Within RPBE, Nb segregated to the (21-31) twin boundary of hcp Ru (one solute per 0.93 nm² of boundary area) (remark: only its sign in r2SCAN was checked against measurements) is found to have a Rice-Wang ΔW_sep per solute, most favorable free-surface site on either side of the fracture (< 0 embrittling) of 0.00 eV. Within PBEsol, Al solute at the CSL-matched Mo(110)‖Ti(0001) interface (one solute atom per 1.05 nm², with Ti strained 1.4% and -0.6% to fit a 15:14 surface-cell match at 0.4° rotation) (remark: the same calculation in r2SCAN missed its lab check; an idealized interface, with no sites tried inside the Ti; the partner has distorted; a lower, rearranged form isn't counted; may depend strongly on the coverage) is found to have a Rice-Wang strengthening energy per solute atom (positive = strengthening, negative = embrittling), solute remaining on the Ti surface of 1.30 eV. Within RPBE, Ge segregated to the coincidence interface between Ru(0001) and Si-terminated 3C-SiC(111) (one solute per 0.76 nm² of interface, lattice-matched at 4:3 surface cells with a 30° twist, mismatch strain of 1.4% and 1.4% taken up by SiC) (remark: the same calculation in r2SCAN missed its lab check; an idealized interface, with no sites tried inside the SiC) is found to have a Rice-Wang strengthening energy per solute atom (positive = strengthening, negative = embrittling), solute remaining on the Ru surface of -0.91 eV. Ti on the Al site at the coincidence interface between NiAl(110) and Si-terminated 3C-SiC(111) (one solute per 1.16 nm² of interface, lattice-matched at 10:14 surface cells with a 10.9° twist, mismatch strain of 1.4% and -0.6% taken up by SiC) was studied in PBEsol (remark: the same calculation in r2SCAN missed its lab check; an idealized interface, with no sites tried inside the SiC), where its Δ(2γ_int) per solute atom in the Rice-Wang model, solute on the NiAl fracture surface (negative = embrittling) equals 0.22 eV. Pd at the Σ9 (111)/(-1-15)[1-10] asymmetric tilt grain boundary in fcc Cu (one solute atom per 1.00 nm²) was studied in PBEsol (remark: only its sign in r2SCAN was checked against measurements), where its Rice-Wang ΔW_sep per solute, most favorable free-surface site on either side of the fracture (< 0 embrittling) equals 0.04 eV. Within RPBE, Al substituting for Ni at the coincidence interface of Si-terminated NiSi2(111) with N-terminated TiN(111) (one solute atom per 0.88 nm², matched at 7:12 surface cells, rotated by 10.9°, TiN strained by -2.8% and -2.8%) (remark: the same calculation in r2SCAN missed its lab check; an idealized interface, with no sites tried inside the TiN; the conductor would break within itself first; the fracture surfaces are metastable) is found to have a Δ(2γ_int) per solute atom in the Rice-Wang model, solute on the NiSi2 fracture surface (negative = embrittling) of -1.22 eV. Within RPBE, Ni at the coincidence interface of Ru(0001) with Ta-terminated WC-type TaN(0001) (one solute atom per 1.01 nm², matched at 16:13 surface cells, rotated by 13.9°, TaN strained by 2.2% and 2.2%) (remark: the same calculation in r2SCAN missed its lab check; an idealized interface, with no sites tried inside the TaN; the conductor would break within itself first) is found to have a Rice-Wang strengthening energy per solute atom (positive = strengthening, negative = embrittling), solute remaining on the Ru surface of 0.22 eV. chlorine at the [1-10] tilt Σ11 (113) symmetric coincidence-site-lattice grain boundary in FCC Ag (one solute per 0.70 nm² of boundary area) was studied in r2SCAN (remark: only its sign was checked against measurements), where its Rice-Wang ΔW_sep per solute, most favorable free-surface site on either side of the fracture (< 0 embrittling) equals -1.87 eV and its change in work of separation per area, solute in the most favourable surface site on either side of the fracture equals -0.43 J/m^2. Within RPBE, Be at the bcc Mo Σ9 (114)[1-10] symmetric tilt GB (one solute per 0.84 nm² of boundary area) (remark: only its sign in r2SCAN was checked against measurements) is found to have a change in Griffith work of interfacial separation per solute atom (Rice-Wang, negative if embrittling), solute kept at the site where cleavage finds it of -0.21 eV. Within RPBE, ruthenium solute at the Σ3[1-10](112) symmetrical tilt grain boundary in body-centered cubic tungsten (one solute per 0.74 nm² of boundary area) (remark: only its sign in r2SCAN was checked against measurements) is found to have a Rice-Wang ΔW_sep per solute, most favorable free-surface site on either side of the fracture (< 0 embrittling) of -0.72 eV. In segregant at the Ti-terminated Ir(111)/TiN(111) coincidence interface (one solute per 1.02 nm² of interface, lattice-matched at 16:13 surface cells with a 13.9° twist, mismatch strain of 0.8% and 0.8% taken up by TiN) was studied in r2SCAN (remark: this method missed its lab check; an idealized interface, with no sites tried inside the TiN; the conductor would break within itself first), where its Rice-Wang strengthening energy per solute atom (positive = strengthening, negative = embrittling), solute remaining on the Ir surface equals -1.80 eV and its areal change in interface separation energy caused by the solute, solute left on the Ir surface equals -0.28 J/m^2. Within PBEsol, fluorine at the coincidence-lattice interface between the (001) faces of Cu and TiN (one solute per 0.83 nm² of interface, lattice-matched at 13:9 surface cells with a 33.7° twist, mismatch strain of 1.5% and 1.5% taken up by TiN) (remark: the same calculation in r2SCAN missed its lab check; an idealized interface, with no sites tried inside the TiN) is found to have a Rice-Wang strengthening energy per solute atom (positive = strengthening, negative = embrittling), solute remaining on the Cu surface of -1.25 eV. Within PBEsol, Ga solute at the CSL-matched Mo(110)‖Ru(0001) interface (one solute atom per 1.05 nm², with Ru strained 3% and 0.9% to fit a 15:16 surface-cell match at 24.7° rotation) (remark: the same calculation in r2SCAN missed its lab check; an idealized interface, with no sites tried inside the Ru) is found to have a Rice-Wang strengthening energy per solute atom (positive = strengthening, negative = embrittling), solute remaining on the Ru surface of -0.30 eV. Ru at the coincidence interface of Ir(111) with bcc Ta(110) (one solute atom per 0.77 nm², matched at 6:5 surface cells, rotated by 19.5°, Ta strained by 0.8% and -1.3%) was studied in RPBE (remark: the same calculation in r2SCAN missed its lab check; an idealized interface, with no sites tried inside the Ta; the conductor would break within itself first), where its Rice-Wang strengthening energy per solute atom (positive = strengthening, negative = embrittling), solute remaining on the Ta surface equals -0.21 eV. Ni replacing Ti at the (131) twin boundary in C54-phase TiSi2 (one solute atom per 0.73 nm², Miller indices for the setting with short a, intermediate b and long c) was studied in PBEsol (remark: not checked against measurements), where its change in Griffith work of interfacial separation per solute atom (Rice-Wang, negative if embrittling), solute kept at the site where cleavage finds it equals -0.42 eV. Mo at the coincidence-site-lattice interface Rh(111)/bcc Ta(110) (one solute atom per 0.75 nm², with Ta strained -0.4% and -2.4% to fit a 6:5 surface-cell match at 19.5° rotation) was studied in r2SCAN (remark: this method missed its lab check; an idealized interface, with no sites tried inside the Ta; the host has moments that may be an artifact; the conductor would break within itself first), where its Rice-Wang strengthening energy per solute atom (positive = strengthening, negative = embrittling), solute remaining on the Rh surface equals -0.49 eV and its areal change in interface separation energy caused by the solute, solute left on the Rh surface equals -0.10 J/m^2. Within r2SCAN, an As atom replacing Si at the coincident-lattice interface between tetragonal MoSi2(110) and the N-terminated (000-1) face of wurtzite AlN (one solute per 0.71 nm² of interface, lattice-matched at 4:9 surface cells with a 0.1° twist, mismatch strain of -2.8% and -3.1% taken up by AlN) (remark: this method missed its lab check; an idealized interface, with no sites tried inside the AlN; the conductor would break within itself first; the fracture surfaces are metastable) is found to have a Δ(2γ_int) per solute atom in the Rice-Wang model, solute on the MoSi2 fracture surface (negative = embrittling) of -1.24 eV and a solute-induced change in the work of separation per unit area, with the solute left on the MoSi2 fracture surface of -0.28 J/m^2. interstitial O at the Σ3 (112)[1-10] symmetric tilt grain boundary in L12 Al3Sc (one solute per 1.64 nm² of boundary area) was studied in RPBE (remark: not checked against measurements; the cut leaves faces that lie above the crystal's plain ones), where its change in Griffith work of interfacial separation per solute atom (Rice-Wang, negative if embrittling), solute kept at the site where cleavage finds it equals -0.46 eV. interstitial Al at the (11-21) twin boundary in WC-type TaN (one solute atom per 0.66 nm²) was studied in PBEsol (remark: not checked against measurements), where its change in Griffith work of interfacial separation per solute atom (Rice-Wang, negative if embrittling), solute kept at the site where cleavage finds it equals -2.77 eV. Zr segregated to the coincidence interface between Mo(110) and Si-terminated 3C-SiC(111) (one solute per 0.84 nm² of interface, lattice-matched at 6:5 surface cells with a 19.5° twist, mismatch strain of 2.3% and 0.2% taken up by SiC) was studied in RPBE (remark: the same calculation in r2SCAN missed its lab check; an idealized interface, with no sites tried inside the SiC), where its Rice-Wang strengthening energy per solute atom (positive = strengthening, negative = embrittling), solute remaining on the Mo surface equals -0.09 eV. Within r2SCAN, interstitial C at the coincidence interface of B20 CoSi(001) with O-terminated α-quartz SiO2(0001) (one solute per 1.54 nm² of interface, lattice-matched at 8:7 surface cells with a 0° twist, mismatch strain of 2.9% and 1.8% taken up by SiO2) (remark: this method missed its lab check; an idealized interface, with no sites tried inside the SiO2; the partner has distorted; r2SCAN probably overstates its magnetism; may not be fully relaxed; the host has moments that may be an artifact; the interface was relaxed in a higher electronic state; the fracture surfaces are metastable; the conductor would break within itself first; the bare oxygen-rich face may have a lower form) is found to have a Δ(2γ_int) per solute atom in the Rice-Wang model, solute on the CoSi fracture surface (negative = embrittling) of -0.08 eV and a solute-induced change in the work of separation per unit area, with the solute left on the CoSi fracture surface of -0.01 J/m^2. fluorine at the coincidence-lattice interface between the (0001) face of Ru and the (001) face of TiN (one solute per 1.01 nm² of interface, lattice-matched at 16:11 surface cells with a 4.3° twist, mismatch strain of 3.1% and -0.2% taken up by TiN) was studied in RPBE (remark: the same calculation in r2SCAN missed its lab check; an idealized interface, with no sites tried inside the TiN), where its Rice-Wang strengthening energy per solute atom (positive = strengthening, negative = embrittling), solute remaining on the Ru surface equals -1.50 eV. Within RPBE, Co_W substitutional defect at the coincidence-site interface of tetragonal-phase WSi2(110) and Ti-terminated TiN(111) (one solute per 0.71 nm² of interface, lattice-matched at 4:9 surface cells with a 0.2° twist, mismatch strain of 1.2% and 0.4% taken up by TiN) (remark: the same calculation in r2SCAN missed its lab check; an idealized interface, with no sites tried inside the TiN; the conductor would break within itself first) is found to have a Δ(2γ_int) per solute atom in the Rice-Wang model, solute on the TiN fracture surface (negative = embrittling) of 2.11 eV. Within r2SCAN, B substituting for Si at the metastable form of the coincidence interface of Si-terminated NiSi2(111) with O-terminated α-quartz SiO2(0001) (one solute atom per 0.88 nm², matched at 7:4 surface cells, rotated by 19.1°, SiO2 strained by 2.4% and 2.4%) (remark: this method missed its lab check; an idealized interface, with no sites tried inside the SiO2; the partner has distorted; the clean interface may be only metastable; the fracture surfaces are metastable; the conductor would break within itself first; the bare oxygen-rich face may have a lower form) is found to have a Δ(2γ_int) per solute atom in the Rice-Wang model, solute on the NiSi2 fracture surface (negative = embrittling) of -0.20 eV and a solute-induced change in the work of separation per unit area, with the solute left on the NiSi2 fracture surface of -0.04 J/m^2. Within PBEsol, Cr_Rh at the Σ3 (111)[1-10] STGB in CsCl-type RhAl (one solute per 0.61 nm² of boundary area) (remark: not checked against measurements; the fracture surfaces are metastable) is found to have a Rice-Wang ΔW_sep per solute, most favorable free-surface site on either side of the fracture (< 0 embrittling) of -0.77 eV. Within RPBE, calcium at the coincidence-lattice interface between the (001) faces of Mo and TiN (one solute per 0.79 nm² of interface, lattice-matched at 8:9 surface cells with a 45° twist, mismatch strain of -0.7% and -0.7% taken up by TiN) (remark: the same calculation in r2SCAN missed its lab check; an idealized interface, with no sites tried inside the TiN) is found to have a Δ(2γ_int) per solute atom in the Rice-Wang model, solute on the TiN fracture surface (negative = embrittling) of 0.50 eV. Mn substituted at Al sites of the Al3Sc(111)/3C-SiC(111) coincidence interface, Si-terminated on the 3C-SiC side (one solute per 1.16 nm² of interface, lattice-matched at 4:13 surface cells with a 13.9° twist, mismatch strain of 4.1% and 4.1% taken up by SiC) was studied in RPBE (remark: the same calculation in r2SCAN missed its lab check; an idealized interface, with no sites tried inside the SiC; the conductor would break within itself first; includes a transfer of charge that parted faces wouldn't have), where its Δ(2γ_int) per solute atom in the Rice-Wang model, solute on the SiC fracture surface (negative = embrittling) equals 0.86 eV. interstitial B at the coincidence interface of tetragonal MoSi2(110) with TiN(001) (one solute per 1.06 nm² of interface, lattice-matched at 6:12 surface cells with a 1.7° twist, mismatch strain of 2.7% and -3.8% taken up by TiN) was studied in r2SCAN (remark: this method missed its lab check; an idealized interface, with no sites tried inside the TiN), where its Δ(2γ_int) per solute atom in the Rice-Wang model, solute on the TiN fracture surface (negative = embrittling) equals 2.33 eV and its solute-induced change in the work of separation per unit area, with the solute left on the TiN fracture surface equals 0.35 J/m^2. Within RPBE, interstitial Cu at the Σ3 (111)[1-10] symmetric tilt grain boundary in rock-salt TiN (one solute atom per 0.70 nm²) (remark: not checked against measurements; the fracture surfaces are metastable) is found to have a Rice-Wang ΔW_sep per solute, most favorable free-surface site on either side of the fracture (< 0 embrittling) of -7.17 eV. Within r2SCAN, rhenium at the coincidence-lattice interface of copper (111) with the tantalum-terminated (0001) face of WC-type TaN (one solute per 0.66 nm² of interface, lattice-matched at 4:3 surface cells with a 30° twist, mismatch strain of -0.6% and -0.6% taken up by TaN) (remark: this method missed its lab check; an idealized interface, with no sites tried inside the TaN; the host has moments that may be an artifact; the conductor would break within itself first) is found to have a Δ(2γ_int) per solute atom in the Rice-Wang model, solute on the TaN fracture surface (negative = embrittling) of 0.32 eV and a solute-induced change in the work of separation per unit area, with the solute left on the TaN fracture surface of 0.08 J/m^2. Within r2SCAN, Co substituting for Cu at the coincidence interface of Al-terminated θ-CuAl2(001) with O-terminated α-quartz SiO2(0001) (one solute atom per 1.08 nm², matched at 3:5 surface cells, rotated by 15°, SiO2 strained by 3.5% and -0.4%) (remark: this method missed its lab check; an idealized interface, with no sites tried inside the SiO2; the partner has distorted; the conductor would break within itself first; the fracture surfaces are metastable; the bare oxygen-rich face may have a lower form) is found to have a Δ(2γ_int) per solute atom in the Rice-Wang model, solute on the CuAl2 fracture surface (negative = embrittling) of 0.26 eV and a solute-induced change in the work of separation per unit area, with the solute left on the CuAl2 fracture surface of 0.04 J/m^2. P substituting for Ni at the coincidence interface of Pnma NiSi(010) with Ta-terminated WC-type TaN(0001) (one solute atom per 1.42 nm², matched at 5:19 surface cells, rotated by 7.4°, TaN strained by 3.5% and -3%) was studied in PBEsol (remark: the same calculation in r2SCAN missed its lab check; an idealized interface, with no sites tried inside the TaN; the conductor would break within itself first), where its Δ(2γ_int) per solute atom in the Rice-Wang model, solute on the NiSi fracture surface (negative = embrittling) equals -1.28 eV.